DFT results

With r2SCAN, we obtain for orthorhombic PbNi$_{2}$Ho$_{2}$ (110) in Cmmm (Ho termination above Ni) an electron work function of 3.26 eV.
Calculations on V$_\text{Rb}$ in monoclinic TaRbO$_{3}$ in C2/m (site 4g at 0 0.23 0, in the growth that favours it most) with r²SCAN with HSE06 band edges yield an energy of defect formation with the Fermi level at the gap centre of 0.23 eV.